Computed values

r2SCAN+rVV10 predicts that CuAl<sub>3</sub>P<sub>2</sub>Se<sub>2</sub> in P-4m2 has a bulk modulus of 83 GPa.

r2SCAN+rVV10 predicts that Sr<sub>2</sub>Ag<sub>2</sub>NiO<sub>2</sub>Se<sub>2</sub> in I4/mmm has a bulk modulus of 80 GPa.